Computed values

monoclinic CaRu$_{2}$S$_{5}$O (space group Cm) / DFT-LDA (remark: doubtful: it includes the strain energy of another functional's geometry) / mixing enthalpy with respect to P$\bar{3}$1m CaRu$_{2}$O$_{6}$ and P$\bar{3}$1m CaRu$_{2}$S$_{6}$ 28.08 meV per atom